Calculated properties

Within GGA-PBE, Sr2ZrHfO6 (space group P4/mmm) is found to have a density of 6.253 g/cm³, a mean distance to the nearest neighbour of 2.245 Å, a lattice constant a of 4.156 Å, a lattice constant c of 8.315 Å and a mean distance from the Hf site to its 6 nearest neighbours of 2.074 Å.

Within GGA-PBEsol, FeCoPt2 (space group Fm-3m) (remark: not the ground state) is found to have a density of 15.73 g/cm³, a mean distance to the nearest neighbour of 2.587 Å, a lattice constant a of 5.973 Å and a mean distance from the Pt site to its 8 nearest neighbours of 2.587 Å.

Pt2AgZn (space group P4/mmm) was studied in GGA-PBEsol (remark: doubtful), where its density equals 15.75 g/cm³.

AuSbO2 (space group R-3m) was studied in GGA-PBE, where its density equals 6.302 g/cm³, its mean distance to the nearest neighbour equals 2.432 Å, its lattice constant a equals 3.262 Å, its lattice constant c equals 30.08 Å and its mean distance from the Sb site to its 6 nearest neighbours equals 2.155 Å.

Within GGA-PBE, MnCuCo2Pt2Ni2 (space group P4/mmm) is found to have a density of 12.20 g/cm³, a mean distance to the nearest neighbour of 2.535 Å, a lattice constant a of 3.774 Å, a lattice constant c of 14.22 Å and a mean distance from the Cu site to its 12 nearest neighbours of 2.607 Å.

When Pt (Fm-3m) is measured, the density is 21.4 g/cm³ (at STP) and a = 3.92 Å (cubic). Pt (space group Fm-3m) was studied in r2SCAN meta-GGA, where its density equals 21.12 g/cm³, its mean distance to the nearest neighbour equals 2.789 Å, its lattice constant a equals 3.944 Å and its shortest distance from Pt to another atom equals 2.789 Å.

LiPbAlAs2 (space group Pmmm) was studied in DFT-LDA, where its density equals 5.345 g/cm³, its mean distance to the nearest neighbour equals 2.608 Å, its lattice constant a equals 3.697 Å, its lattice constant b equals 4.612 Å, its lattice constant c equals 7.124 Å and its mean distance from the Li site to its 4 nearest neighbours equals 2.663 Å.

In the lab, CuS (covellite, P63/mmc) shows a density of 4.682 g/cm³ (298 K, X-ray density). CuS (space group C2/c) was studied in GGA-PBEsol, where its density equals 5.082 g/cm³, its mean distance to the nearest neighbour equals 2.264 Å, its lattice constant a equals 4.232 Å, its lattice constant b equals 5.502 Å, its lattice constant c equals 5.733 Å and its β of the conventional cell equals 110.6 °.

TaNbS5 (space group P1) was studied in r2SCAN meta-GGA, where its density equals 4.445 g/cm³, its mean distance to the nearest neighbour equals 2.388 Å, its lattice constant a equals 8.542 Å, its lattice constant b equals 8.586 Å, its lattice constant c equals 8.796 Å and its mean distance from the S site to its first shell of neighbours equals 2.486 Å.

In experiments on BaBrI (Pnma), the density is 5.2 g/cm³ (single crystal, Eu-doped). Within rev-vdW-DF2, BaBrI (space group P3m1) is found to have a density of 4.175 g/cm³, a mean distance to the nearest neighbour of 3.309 Å, a lattice constant a of 5.043 Å, a lattice constant c of 6.214 Å and a mean distance from the Ba site to its 6 nearest neighbours of 3.353 Å.

Ti2Si3C5 (space group R3m) was studied in GGA-PBEsol, where its density equals 3.523 g/cm³, its mean distance to the nearest neighbour equals 1.924 Å, its lattice constant a equals 3.154 Å, its lattice constant c equals 39.39 Å and its mean distance from the Ti site to its 4 nearest neighbours equals 1.995 Å.

Ga2SbF (space group R-3m) was studied in GGA-PBEsol, where its density equals 6.545 g/cm³, its mean distance to the nearest neighbour equals 2.737 Å, its lattice constant a equals 4.445 Å, its lattice constant c equals 12.46 Å and its mean distance from the F site to its 6 nearest neighbours equals 2.698 Å.

Pb2ZnS2Se (space group Cm) was studied in DFT-LDA, where its density equals 7.112 g/cm³, its mean distance to the nearest neighbour equals 2.482 Å, its lattice constant a equals 16.67 Å, its lattice constant b equals 4.056 Å, its lattice constant c equals 4.387 Å and its β of the conventional cell equals 101.4 °.

SrNbO3 (space group P4/mbm) was studied in GGA-PBEsol, where its density equals 5.903 g/cm³, its mean distance to the nearest neighbour equals 2.145 Å, its lattice constant a equals 5.652 Å, its lattice constant c equals 4.025 Å and its mean distance from the Nb site to its 6 nearest neighbours equals 2.012 Å.

When unstrained CsPbF3 (Pm-3m) is measured, the density is 6 g/cm³. Within GGA-PBEsol, cubic CsPbF3 (uniaxially strained by -0.5% along [001]) is found to have a density of 5.968 g/cm³, a mean distance to the nearest neighbour of 2.595 Å, a shortest distance from Pb to its first shell of neighbours of 2.390 Å, a longest distance from Pb to its first shell of neighbours of 2.404 Å and a mean transverse strain of 0.090 %.

Experiment gives KAlH4 (phase not stated) a density of 1.28 g/cm³ (experimental density, tetragonal). Within GGA-PBE, KAlH4 (space group I-4m2) is found to have a density of 1.205 g/cm³, a mean distance to the nearest neighbour of 1.835 Å, a lattice constant a of 6.896 Å, a lattice constant c of 4.063 Å and a mean distance from the K site to its 8 nearest neighbours of 2.902 Å.

Mg3Sb2P4 (space group P-43m) (+2.4% biaxial strain in the (001) plane) was studied in GGA-PBEsol, where its density equals 3.155 g/cm³, its mean distance to the nearest neighbour equals 2.650 Å, its shortest distance from Sb to its first shell of neighbours equals 2.641 Å, its longest distance from Sb to its first shell of neighbours equals 2.682 Å and its strain normal to the (001) plane equals -2.963 %.

SnCSi (space group Cm) was studied in GGA-PBE, where its density equals 5.165 g/cm³, its mean distance to the nearest neighbour equals 2.095 Å, its lattice constant a equals 12.30 Å, its lattice constant b equals 3.484 Å, its lattice constant c equals 5.190 Å and its β of the conventional cell equals 113.3 °.

As measured, SnS2 (P-3m1) has a density of 4.5 g/cm³ (hexagonal) and a = 3.639, c = 5.868 Å (berndtite C6). Within PBE+D3(BJ), 2H-SnS2 (space group P-3m1) is found to have a density of 4.485 g/cm³, a mean distance to the nearest neighbour of 2.583 Å, a lattice constant a of 3.669 Å, a lattice constant c of 5.806 Å and a shortest distance from Sn to another atom of 2.583 Å.

Within GGA-PBE, cubic spinel ZnIn2O4 (uniaxially strained by +2.4% along [001]) is found to have a density of 6.378 g/cm³, a mean distance to the nearest neighbour of 2.104 Å, a shortest distance from Zn to its first shell of neighbours of 2.065 Å, a longest distance from Zn to its first shell of neighbours of 2.065 Å and a mean transverse strain of -0.814 %.

Measurements on unstrained RuAl (CsCl type (B2), Pm-3m) find a density of 7.87 g/cm³ (theoretical density). Within GGA-PBEsol, B2 RuAl (space group Pm-3m) (+2.4% biaxial strain in the (001) plane) is found to have a density of 7.856 g/cm³, a mean distance to the nearest neighbour of 2.601 Å, a shortest distance from Al to its first shell of neighbours of 2.601 Å, a longest distance from Al to its first shell of neighbours of 2.601 Å and a strain normal to the (001) plane of -2.080 %.

In2NP (space group R3m) was studied in GGA-PBEsol, where its density equals 5.681 g/cm³, its mean distance to the nearest neighbour equals 2.263 Å, its lattice constant a equals 3.813 Å, its lattice constant c equals 19.13 Å and its mean distance from the In site to its first shell of neighbours equals 2.248 Å.

Within DFT-LDA, Mn2OSe (space group I-4m2) (remark: not the ground state) is found to have a density of 6.992 g/cm³, a mean distance to the nearest neighbour of 2.098 Å, a lattice constant a of 3.076 Å, a lattice constant c of 10.29 Å and a mean distance from the Mn site to its 2 nearest neighbours of 1.937 Å.

In2CO (space group P-6m2) was studied in GGA-PBE, where its density equals 6.706 g/cm³, its mean distance to the nearest neighbour equals 2.261 Å, its lattice constant a equals 3.917 Å, its lattice constant c equals 4.802 Å and its mean distance from the In site to its 5 nearest neighbours equals 2.317 Å.

Within r2SCAN meta-GGA, Hg5SeTe4 (space group R3m) is found to have a density of 7.690 g/cm³, a mean distance to the nearest neighbour of 2.797 Å, a lattice constant a of 4.602 Å, a lattice constant c of 56.23 Å and a mean distance from the Hg site to its 4 nearest neighbours of 2.817 Å.

As measured, Co0.4989Al0.4989 (alloy, B2, Pm-3m) has a density of 6 g/cm³ (polycrystal). CoAl (space group Pnma) was studied in r2SCAN meta-GGA, where its density equals 5.995 g/cm³, its mean distance to the nearest neighbour equals 2.453 Å, its lattice constant a equals 4.710 Å, its lattice constant b equals 4.082 Å, its lattice constant c equals 4.951 Å and its mean distance from the Al site to its 9 nearest neighbours equals 2.538 Å.

BAl2As2Sb (space group P3m1) was studied in GGA-PBEsol, where its density equals 4.280 g/cm³, its mean distance to the nearest neighbour equals 2.361 Å, its lattice constant a equals 3.915 Å, its lattice constant c equals 9.831 Å and its mean distance from the B site to its 4 nearest neighbours equals 2.320 Å.

Within GGA-PBEsol, Mg2ScGa3O8 (space group R-3m) is found to have a density of 4.722 g/cm³, a mean distance to the nearest neighbour of 1.994 Å, a lattice constant a of 5.964 Å, a lattice constant c of 14.75 Å and a mean distance from the Sc site to its 6 nearest neighbours of 2.086 Å.

Au4PdIn2Sn (space group Pmm2) was studied in GGA-PBEsol, where its density equals 13.22 g/cm³, its mean distance to the nearest neighbour equals 2.754 Å, its lattice constant a equals 3.423 Å, its lattice constant b equals 4.313 Å, its lattice constant c equals 10.57 Å and its mean distance from the Pd site to its 7 nearest neighbours equals 2.839 Å.

Within GGA-PBEsol, Sr2TiZrO6 (space group P4/mmm) is found to have a density of 5.255 g/cm³, a mean distance to the nearest neighbour of 2.142 Å, a lattice constant a of 5.664 Å, a lattice constant c of 4.041 Å and a mean distance from the Zr site to its 6 nearest neighbours of 2.051 Å.

SrCaHf2O6 (space group P4/mmm) was studied in GGA-PBEsol, where its density equals 7.103 g/cm³, its mean distance to the nearest neighbour equals 2.208 Å, its lattice constant a equals 5.769 Å, its lattice constant c equals 4.079 Å and its mean distance from the Hf site to its 6 nearest neighbours equals 2.040 Å.

Within GGA-PBEsol, AgCuPdSn (space group Pmm2) is found to have a density of 10.31 g/cm³, a mean distance to the nearest neighbour of 2.699 Å, a lattice constant a of 4.589 Å, a lattice constant b of 4.621 Å, a lattice constant c of 6.025 Å and a mean distance from the Pd site to its 12 nearest neighbours of 2.877 Å.